[PBE-D4] CFI-framework SiO₂ at 370 K and 1 bar, 100% SF₆: adsorption heat = 40.2 kJ/mol, intracrystalline diffusion barrier = 1.19 RT